Calculated properties

Q: What does PBE give for hafnium titanium vanadium selenide (HfTi2VSe8) (Pmmm)?
A: The E_form is -0.89 eV/atom.

Q: What does MACE-MPA-0 (machine-learned potential) give for tantalum niobium carbide (Ta2Nb3C5) (Immm)?
A: The E_form is -0.59 eV/atom.

Task: estimate the PBE result for aluminum tantalum oxide (AlTaO4) (P-4m2).
Answer: E_form -2.75 eV/atom

Task: estimate the PBE result for chromium aluminum boride (Cr3Al2B) (P4132).
Answer: E_form -0.08 eV/atom